Calculated properties

monoclinic palladium diphosphide in C2/c; DFT (r2SCAN); Pd-site bond length averaged over the 4 nearest neighbours 2.347 Å